First-principles data

TeO2 (space group Fdd2)
functional: DFT (r2SCAN)
mh* along c: 1.2 m_0
mh* (∥ b): 2.8 m_0
hole effective mass along the a axis: 5.5 m_0

Cu₁₅Zn₄In (space group P4/mmm, no. 123)
functional: DFT (r2SCAN)
ρλ product along the least favorable axis: 9.18 ×10⁻¹⁶ Ω m²

ordered Hf₀.₅Ti₁.₅Mn (space group P4/mmm, no. 123)
functional: DFT (r2SCAN)
V/N: 16.3 Å3/atom

Ba3SbO (space group Pm-3m)
functional: r2SCAN+rVV10
λ_dip (reflectance): 740 nm
reflectance at the local minimum of the reflection spectrum: 6 %

ZrRuAl (space group Pnma, no. 62)
functional: DFT (r2SCAN)
average net Bader charge per Zr atom: 1.51 e
average net Bader charge per Ru atom: -2.93 e
average net Bader charge per Al atom: 1.41 e

ZnV₂O₄ (space group Cm, no. 8)
functional: r2SCAN+U
elastic constant C46: 17.6 GPa

Mo₂Zn₂Al₇ (space group C2/m, no. 12)
functional: DFT (r2SCAN)
free-carrier plasma frequency: 3.27 eV
RMS Fermi velocity: 4.07 ×10⁵ m/s
ρ0λ product: 21.7 ×10⁻¹⁶ Ω m²
minimum plasma energy ħω_p: 2.39 eV
maximum plasma frequency: 4.02 eV
ρλ product along the best axis: 15.3 ×10⁻¹⁶ Ω m²

C₁₉H₁₄FeNO₃Re (space group P1̄, no. 2)
functional: r2SCAN+rVV10
average net Bader charge per N atom: -1.30 e
average net Bader charge per H atom: 0.09 e
average net Bader charge per Re atom: 1.29 e
average net Bader charge per Fe atom: 0.84 e
average net Bader charge per C atom: 0.08 e
average net Bader charge per O atom: -1.22 e